Computed values

silicon (Si), V_Si-F_i pair, charge 0, spin 1/2, about Cs symmetry, nucleus: Si with 4 Si at 2.35 to 2.36 Å, 3.74 Å from the atom with the most spin, mean of 2 alike / PBEsol on HSE06 geometries / Voronoi spin population of the atom: 0.031 electrons